Simulation summary

compound  system  method  remark  result
α-quartz SiO2(0001) (9.7 geminal silanols per nm²) with adsorbed TaCl5  adsorbed as the whole molecule, 0.70 per square nanometre  rev-vdW-DF2//r2SCAN+rVV10  the same calculation in r2SCAN+rVV10 missed its lab check  ΔE_ads (negative means binding) -0.80 eV
H2O adsorbed on the bare a-HfO2 surface (a = amorphous)  adsorbed as the whole molecule, 0.84 per square nanometre  r2SCAN+rVV10  not checked against measurements; one small patch, and a learned potential made the glass; at best metastable, as a reacted form is lower in r2SCAN+rVV10  ΔE_ads (negative means binding) -1.79 eV
(2,4-dimethylpentadienyl)(ethylcyclopentadienyl)ruthenium adsorbed on Si(100)-(2×1), with one OH and one H on each dimer, and every OH on the same side of the row  adsorbed as the whole molecule, 0.85 per square nanometre  r2SCAN+rVV10  not checked against measurements  ΔE_ads (negative means binding) -0.92 eV
NH3 adsorbate on non-crystalline Al2O3 with an areal density of 7.2 OH groups per nm²  adsorbed as the whole molecule, 0.90 per square nanometre  r2SCAN+rVV10  not checked against measurements; one small patch, and a learned potential made the glass; the surface is metastable, as it has a lower form  ΔE_ads (negative means binding) -1.23 eV
NH3 adsorbed on β-Si3N4(0001) with 6.0 Cl and 6.0 NH per nm²  coverage 0.67 per nm², intact  CCSD(T)-corrected RPA+rSE//r2SCAN+rVV10  not checked against measurements  ΔE_ads (negative means binding) -0.17 eV
BH2N(C(CH3)(NCH3))(CH3) on Ru(10-15)  -  r2SCAN+rVV10//rev-vdW-DF2  the same calculation in rev-vdW-DF2 missed its lab check  binding energy to the surface (negative if bound) -4.11 eV; formation energy ΔEf with respect to gaseous BH3, NH3, CH4 and H2 -0.33 eV
N2H4* on CH2CHCH2-precovered Rh(111), 3.0 CH2CHCH2 nm⁻²  cell cross-section 1.01 nm^2  rev-vdW-DF2  this method missed its lab check on clean surfaces  binding energy to the surface (negative if bound) -1.02 eV; adsorption energy difference from the bare surface (positive if weaker) 0.54 eV
adsorbed CH3Br on Mo(110)  -  rev-vdW-DF2  this method missed its lab check  binding energy to the surface (negative if bound) -0.93 eV; formation energy w.r.t. CH4(g) + HBr(g) + H2(g) -0.17 eV
adsorbed Al(CH3)2Cl on NiAl(110) (mixed Al/Ni termination, Al precoverage 12.8 nm⁻²)  cell cross-section 0.94 nm^2  rev-vdW-DF2  this method missed its lab check on clean surfaces  binding energy to the surface (negative if bound) -1.20 eV; adsorption energy difference from the bare surface (positive if weaker) -0.04 eV